Calculated properties

clean GaN (101̄0) facet, reaction B(C2H5)3(g) → B(C2H5)2* + C2H5* (dissociative adsorption; B(C2H5)2 goes to the N atom and C2H5 to the Ga atom) at two bonded surface atoms (bare Ga and bare N), 1.32 nm² cell
functional: rev-vdW-DF2//r2SCAN+rVV10
remark: not checked against measurements
precursor-state adsorption energy before reaction (negative = bound): -1.42 eV
reaction energy from separated reactants to product: -2.46 eV